CrMo2W [F-43m] by PBEsol -> volume 14.4 Å³/atom
AlPt2Mo [P4/mmm] by MACE-MPA-0 (machine-learned potential) (remark: without LO-TO splitting) -> top optical phonon 276 cm-1
Ag3ScCa2 [P4/mmm] by PET-OMat-S (machine-learned potential) -> bulk modulus 46 GPa
HgCaO2 [R-3m] by r2SCANh -> calculated band gap 3.49 eV
BiTeF [P3m1], +1.6% uniaxial strain along [11-20] by LDA (remark: doubtful: it relaxed to a cell whose proportions differ from the given one's by over 8%) -> calculated band gap 0.83 eV
Ir2V5Nb [P-4m2] by HSE06 -> calculated band gap 0.00 eV
beryllium monosulfide [P-3m1], -2% biaxial strain in the (0001) plane by HSE06+D3 -> volume 15.2 Å³/atom
NbSrNO2 [P4mm] by r²SCAN -> lattice constant a 3.934 Å, lattice constant c 4.535 Å, density 5.359 g/cm³, mean distance to the nearest neighbour 2.050 Å, mean distance from Sr to its 8 nearest neighbours 2.731 Å
AuNb3N [Pm-3m] by LDA -> calculated band gap 0.00 eV
wolframite-type scandium orthotantalate [P2/c], -1% uniaxial strain along [100] by PBEsol -> static permittivity 23.6
NbTiO4 [I-4m2] by TM -> volume 12.4 Å³/atom
AuYOS [R-3m] by LDA (remark: doubtful: it includes the strain energy of another functional's geometry) -> energy of formation -2.02 eV/atom
Zn2SeTe [P-4m2], +1% uniaxial strain along [001] by r²SCAN -> volume 25.6 Å³/atom
Ni3PdAg [C2/c] by PBEsol (remark: doubtful: it relaxed to a cell whose proportions differ from the given one's by over 8%) -> net moment 0.39 μB/atom
Sr4O2I3Br [Cm] by r²SCAN -> volume 31.1 Å³/atom
Sn4HfS6Se4 [P3m1], +1.5% biaxial strain in the (0001) plane, other dimensions held by rVV10 -> energy relative to the unstrained cell 4.670 meV/atom, mean in-plane stress, positive in tension 1.947 GPa